decomposition of adsorbed CH₂NH₂ to adsorbed CH₂ and adsorbed NH₂ on the Mo(111) surface by rev-vdW-DF2 => TS C···N distance (bond cleavage) 2.07 Å, imaginary frequency of the transition state (magnitude, rigid slab) 391 cm⁻¹, Q_ads^TS (Bader, net) -0.73 e, ZPE correction to Ea,fwd -0.11 eV
dissociation of adsorbed CH₂NH into adsorbed CH₂ and NH on the Si-terminated C54 TiSi₂(111) surface by rev-vdW-DF2 => TS C···N distance (bond cleavage) 2.26 Å, imaginary frequency of the transition state (magnitude, rigid slab) 312 cm⁻¹, Q_ads^TS (Bader, net) -1.83 e, ZPE correction to Ea,fwd -0.12 eV
CH₂NH₂* fragmentation step giving CH₂* + NH₂* on a CoSi(100) slab with an Co/Si mixed termination by rev-vdW-DF2 => TS C···N distance (bond cleavage) 2.28 Å, imaginary frequency of the transition state (magnitude, rigid slab) 245 cm⁻¹, Q_ads^TS (Bader, net) -0.72 e, ZPE correction to Ea,fwd -0.16 eV
CH₃N_ads → CH₃_ads + N_ads on silicon-terminated tetragonal MoSi₂(112) by rev-vdW-DF2 => TS C···N distance (bond cleavage) 2.06 Å, imaginary frequency of the transition state (magnitude, rigid slab) 555 cm⁻¹, Q_ads^TS (Bader, net) -1.73 e, ZPE correction to Ea,fwd -0.13 eV
cleavage of CH₂NH* into CH₂* and NH* on γ-TiAl(110) terminated by Al by rev-vdW-DF2 => TS C···N distance (bond cleavage) 1.86 Å, imaginary frequency of the transition state (magnitude, rigid slab) 605 cm⁻¹, Q_ads^TS (Bader, net) -2.06 e, ZPE correction to Ea,fwd -0.09 eV